DFT results

Within r2SCAN+rVV10, the (10-12) face of hexagonal FrHgSb (P6<sub>3</sub>/mmc) is found to have a work function Φ of 3.72 eV.
Within r2SCAN meta-GGA, orthorhombic ZrFe<sub>5</sub>Ge (Cmcm) is found to have a volume per atom of 13.3 Å³/atom.
The (0001) face of rhombohedral CsMg(BF<sub>4</sub>)<sub>3</sub> (R-3) was studied in r2SCAN meta-GGA, where its E<sub>vac</sub> − E<sub>VBM</sub> equals 8.26 eV.
Within r2SCAN+rVV10, rhombohedral AgSnBr<sub>3</sub> (R3c) is found to have a formation enthalpy of -0.64 eV/atom.
Within r2SCAN meta-GGA, hexagonal TaCrMnC<sub>2</sub>P (P6<sub>3</sub>mc) is found to have a maximum magnetic moment on an individual atom of 2.46 μB, a saturation magnetic polarisation J<sub>s</sub> of 0.82 T, an absolute spin polarisation at the Fermi level of 30 % and an E(lowest non-FM order) − E(FM) of 56.1 meV per magnetic atom.
Within r2SCAN meta-GGA, LiSi2N3 (Cc) is found to have a net magnetization of 0.00 μ_B/atom.
monoclinic La<sub>2</sub>Mo<sub>2</sub>Te<sub>5</sub> (C2/m) was studied in r2SCAN+rVV10, where its volume per atom equals 29.9 Å³/atom.
bcc iron (Im-3m) was studied in r2SCAN meta-GGA, where its shear modulus equals 67 GPa and its Young's modulus of elasticity equals 177 GPa. In the lab, it shows a shear modulus of 83 GPa (bcc) and a Young's modulus of 206 GPa (commercially pure).